Task: estimate the DFT (r2SCAN) result for K₂O₈RbTbV₂ (space group P3̄m1).
Answer: V 3d PDOS per atom integrated over occupied states 3.0, DOS-weighted average of E − E_VBM over occupied V 3d states -2.72 eV, O 2p PDOS per atom integrated over occupied states 4.9 and DOS-weighted average of E − E_VBM over occupied O 2p states -1.65 eV

Task: estimate the r2SCAN+rVV10 result for CsPdTe (space group C2/m).
Answer: Te 5p PDOS per atom integrated over occupied states 4.7 and DOS-weighted average of E − E_F over occupied Te 5p states -2.65 eV